DFT results

Task: estimate the r2SCAN+D3(BJ) result for a neutral In vacancy (VIn) (site 2 of 3) in ScIn3GaN5 (space group R3m, no. 160) (supercell of 30 atoms).
Answer: calculated gap between filled and empty levels 0.181 eV

Task: estimate the r2SCAN+rVV10 result for BaTiNiAs2 (space group I-4m2, no. 119).
Answer: calculated gap between filled and empty levels 0.065 eV

Q: What does N12 give for a substitutional Pd impurity at the Ge site (PdGe) in alpha-cristobalite GeO2 (1 of 8 replaced)?
A: The calculated gap between filled and empty levels is 0.468 eV.

Task: estimate the optB88-vdW result for a neutral In vacancy (VIn) (site 1 of 5) in In5AlAs2Sb4 (space group P1, no. 1) (supercell of 36 atoms).
Answer: calculated gap between filled and empty levels 0.000 eV